Relaxed structures from a DFT study of Mg substituting for Si at the coincidence interface of Si-terminated CoSi2(111) with Ta-terminated WC-type TaN(0001)

They can include metastable forms and reference structures, such as a clean host or a free molecule. Learned potentials proposed many of the starting structures, and made any amorphous part.

A slab (Co35MgN36Si69Ta48), relaxed in r2SCAN with the first 45 atoms held:
189
Lattice="9.3964 3.255 0 -7.5171 6.51 0 0 0 37.41" pbc="T T F"
N -0.974 2.744 13.722
N -3.788 3.32 13.722
N 6.529 3.841 13.749
N 0.934 4.908 13.749
N -1.882 5.469 13.722
N -4.71 6.039 13.749
N -0.03 0.044 13.817
N 4.682 1.687 13.768
N 1.865 2.205 13.768
N 3.722 4.386 13.768
N 2.799 7.108 13.817
N -0.016 7.635 13.817
Ta -1.312 1.146 15.223
Ta 0.571 3.227 15.17
Ta -2.215 3.844 15.227
Ta -5.002 4.412 15.223
Ta 5.255 4.995 15.17
Ta -0.329 5.974 15.223
Ta -3.073 6.565 15.17
Ta 1.574 0.55 15.258
Ta 6.261 2.263 15.258
Ta 3.423 2.759 15.314
Ta 2.434 5.465 15.258
Ta 1.544 8.184 15.473
Si -0.207 0.553 17.38
Si 5.188 3.728 17.352
Si 1.702 3.803 17.352
Si 3.328 7.006 17.38
Si -0.368 7.228 17.38
Si -4.138 7.257 17.352
Si -2.215 3.844 17.686
Co -0.345 2.753 17.779
Co 7.234 2.831 17.846
Co -5.937 5.933 17.846
Co -2.204 6.009 17.779
Co 1.456 6.023 17.846
Co 5.302 6.026 17.779
Co 3.423 2.759 18.279
Si 1.526 1.652 18.813
Si -0.294 4.922 18.784
Si 7.155 4.897 18.784
Si -4.108 4.968 18.784
Si 3.413 4.956 18.813
Si -2.187 8.18 18.813
Si 1.544 8.184 18.778
Ta 1.543 0.589 6.506
Ta -1.275 1.131 6.504
Ta 6.243 2.217 6.506
Ta 3.423 2.76 6.504
Ta 0.605 3.302 6.502
Ta -2.215 3.845 6.499
Ta -5.035 4.388 6.504
Ta 5.302 4.929 6.502
Ta 2.483 5.473 6.506
Ta -0.335 6.016 6.504
Ta -3.155 6.558 6.502
Ta 1.544 8.185 6.511
N -0.022 0.045 7.984
N 4.677 1.676 7.979
N 1.858 2.216 7.979
N -0.962 2.758 7.976
N -3.782 3.303 7.976
N 6.555 3.844 7.979
N 3.735 4.387 7.979
N 0.918 4.93 7.979
N -1.9 5.473 7.976
N -4.721 6.015 7.979
N 2.795 7.101 7.984
N -0.02 7.643 7.984
Ta 1.543 0.589 9.412
Ta -1.275 1.13 9.409
Ta 6.243 2.216 9.412
Ta 3.423 2.759 9.409
Ta 0.605 3.301 9.405
Ta -2.215 3.844 9.4
Ta -5.036 4.388 9.409
Ta 5.301 4.929 9.405
Ta 2.483 5.473 9.412
Ta -0.334 6.016 9.409
Ta -3.154 6.558 9.405
Ta 1.544 8.184 9.424
N -0.024 0.041 10.88
N 4.677 1.679 10.866
N 1.86 2.214 10.866
N -0.964 2.755 10.857
N -3.784 3.306 10.857
N 6.554 3.842 10.862
N 3.732 4.386 10.866
N 0.92 4.93 10.862
N -1.897 5.473 10.857
N -4.722 6.017 10.862
N 2.793 7.104 10.88
N -0.017 7.643 10.88
Ta 1.541 0.589 12.331
Ta -1.28 1.123 12.32
Ta 6.244 2.214 12.331
Ta 3.423 2.759 12.331
Ta 0.607 3.297 12.304
Ta -2.215 3.844 12.299
Ta -5.039 4.396 12.32
Ta 5.297 4.929 12.304
Ta 2.485 5.475 12.331
Ta -0.325 6.014 12.32
Ta -3.152 6.562 12.304
Ta 1.544 8.184 12.376
Si -0.341 2.75 20.259
Si 7.189 2.762 20.268
Si -5.972 6.006 20.268
Si -2.203 6.015 20.257
Si 1.537 6.017 20.268
Si 5.296 6.025 20.259
Si 3.424 2.759 20.471
Co -4.086 4.933 21.032
Co -0.337 4.92 21.032
Co 7.173 4.934 21.031
Co 1.544 8.182 21.037
Co 1.508 1.654 21.07
Co 3.422 4.969 21.073
Co -2.179 8.164 21.07
Si -0.364 0.577 21.84
Si -2.216 3.842 21.837
Si 1.536 3.846 21.846
Si 5.308 3.848 21.846
Si -4.094 7.091 21.847
Si -0.312 7.08 21.848
Si 3.428 7.127 21.847
Si 1.541 1.673 23.378
Si -4.093 4.929 23.352
Si -0.333 4.925 23.352
Si 3.424 4.935 23.381
Si 7.177 4.931 23.354
Si -2.209 8.182 23.376
Si 1.546 8.182 23.359
Co -0.344 0.586 24.125
Co -2.215 3.843 24.13
Co 1.544 3.844 24.137
Co 5.303 3.842 24.137
Co -4.093 7.097 24.137
Co -0.329 7.091 24.137
Co 3.427 7.106 24.139
Si -0.339 2.755 24.883
Si 3.422 2.756 24.896
Si 7.181 2.753 24.888
Si -5.977 6.018 24.889
Si -2.213 6.01 24.86
Si 1.549 6.013 24.892
Si 5.304 6.013 24.887
Si -0.337 0.584 26.431
Si -2.22 3.833 26.442
Si 1.538 3.845 26.442
Si 5.301 3.83 26.443
Si -4.098 7.105 26.444
Si -0.322 7.092 26.446
Si 3.434 7.103 26.445
Co -2.214 6.01 27.12
Co -0.34 2.746 27.186
Co 3.411 2.763 27.201
Co 7.19 2.751 27.189
Co -5.979 6.02 27.19
Co 1.562 6.015 27.197
Co 5.302 5.994 27.195
Si 1.54 1.672 27.981
Si -4.12 4.91 27.978
Si -0.307 4.907 27.978
Si 3.426 4.921 27.99
Si 7.182 4.915 27.974
Si -2.214 8.207 27.982
Si 1.55 8.181 27.979
Si 3.423 2.75 29.5
Si 7.188 2.736 29.49
Si -0.354 2.754 29.488
Si -5.963 6.025 29.491
Si 1.541 6.012 29.5
Si 5.306 6.011 29.498
Mg -2.214 6.007 29.553
Co 1.523 1.683 30.273
Co -4.172 4.883 30.33
Co -0.261 4.873 30.33
Co 3.424 4.924 30.281
Co 7.178 4.897 30.265
Co 1.567 8.188 30.269
Co -2.209 8.262 30.336
Si -0.336 0.582 30.907
Si 1.588 3.819 30.948
Si 5.297 3.881 30.945
Si 3.389 7.064 30.947
Si -2.222 3.764 30.961
Si -4.151 7.135 30.964
Si -0.267 7.118 30.965
